{"compound": "P substituting for Al at the coincidence interface of NiAl(110) with N-terminated wurtzite AlN(000-1)", "system": "one solute atom per 0.93 nm², matched at 8:11 surface cells, rotated by 12.4°, AlN strained by 3.7% and -2.7%", "method": "r²SCAN", "remark": "not checked against measurements; an idealized interface, with no sites tried inside the AlN; the conductor would break within itself first", "E_seg,FS (substitutional site in bulk NiAl, solute on the NiAl fracture surface, negative if favourable) [eV]": -1.89}